First-principles data

Within DD-r2SCAN, the Li_Ga–H_i center in GaN (total magnetic moment 2 μB for q = +1 and 1 μB for q = 0) (remark: such values missed their lab check) is found to have an effective phonon energy at charge +1, +1/0 configuration coordinate of 34 meV, a relaxation energy in charge state 0, from the equilibrium geometry of charge state +1 of 0.72 eV, a mean number of phonons emitted (Huang–Rhys factor) on relaxing in charge state 0 from the charge +1 geometry of 17, an effective phonon energy at charge 0, +1/0 configuration coordinate of 37 meV and an emission bandwidth at 0 K for electron capture by a center of charge +1 of 0.41 eV.
A Sc_Si center in Si (total magnetic moment 1 μB for q = 0 and 0 μB for q = -1) was studied in DD-r2SCAN (remark: such values missed their lab check), where its effective phonon energy at charge 0, 0/-1 configuration coordinate equals 13 meV, its relaxation energy in charge state -1, from the equilibrium geometry of charge state 0 equals 0.21 eV, its mean number of phonons emitted (Huang–Rhys factor) on relaxing in charge state -1 from the charge 0 geometry equals 14, its effective phonon energy at charge -1, 0/-1 configuration coordinate equals 15 meV and its emission bandwidth at 0 K for electron capture by a center of charge 0 equals 0.09 eV.